According to PBEsol ΔSCF on r2SCAN+rVV10 geometries, a Cl atom (bonded to Nb; Cl-Nb 2.32 Å; one of 4 alike) of intact adsorbed NbCl5 on α-cristobalite SiO2 (101) with a trimethylsiloxy grafting density of 2.4 nm⁻² and a surface OH density of 2.4 nm⁻² (at a coverage of 0.61/nm²) (remark: not checked against measurements; one of several forms of this termination) has a ΔBE Cl 2p3/2 vs. gaseous NbCl5 reference averaged over 5 Cl atoms bonded to Nb of -2.02 eV.
At the PBEsol ΔSCF on r2SCAN+rVV10 geometries level, a Cl atom (in Cl3Si; bonded to Si) of the adsorbed product of the step SiCl3* → SiCl2* + Cl* (earlier: Si2Cl6 dissociates at its bond to SiCl3; SiCl3 = trichlorosilyl) on bare monoclinic-phase HfO2 (-111) substrate (at a coverage of 0.76/nm²) (remark: not checked against measurements; the product may have lower forms) shows a Cl 2p3/2 BE shift (reference: Cl attached to Si in Si2Cl6 vapor) of -2.13 eV.